Within rev-vdW-DF2, Sn3V2SSe9 in P3m1, trigonal is found to have a net moment of 0.1 μB/atom.
Ni3Co5 in Cmmm, orthorhombic was studied in PET-OMat-S (machine-learned potential) (remark: without LO-TO splitting), where its top optical phonon equals 257 cm-1.